DFT results

Formula & Symmetry & Method & Result \\
\hline
Y2InCu3O6 & C2/m & PBEsol & shear modulus (Hill average) 33.05 GPa; Young's modulus (Hill average) 91.30 GPa; highest zone-centre vibration of the computed cell 665.2 cm⁻¹; energy of mixing from YCuO2 and InCuO2 in the R-3m structure 24.21 meV/atom; Poisson's ratio (Hill average) 0.381; longitudinal speed of sound in a polycrystal 5.607 km/s \\
Cu$_2$TlAlSe$_4$ & I-42m & PET-OMat-S (machine-learned potential) & shear modulus (Hill average) 21.77 GPa; Young's modulus (Hill average) 57.54 GPa; elastic constant C11 70.80 GPa; elastic constant C12 44.49 GPa; elastic constant C13 46.05 GPa; elastic constant C33 69.88 GPa \\